Simulation summary

With GGA-PBEsol, we obtain for a substitutional Co impurity at the Zn site in Ni₆Zn₂N (P4/mmm) (site fraction 1/8) a density of states N(E) averaged over approximately E_F ± 0.4 eV of 0.820 states/eV per atom, a spin polarization P close to the Fermi level of -20.82 %, a total spin moment m_s of the cell of 4.907 μB and a largest local magnetic moment (spin contribution) of 1.977 μB.

Calculations on a substitutional N impurity at the O site in Hf₃ZrO (Pm3̄m) (dopant: N, 25%) with GGA-PBEsol yield a density of states N(E) averaged over approximately E_F ± 0.4 eV of 0.738 states/eV per atom.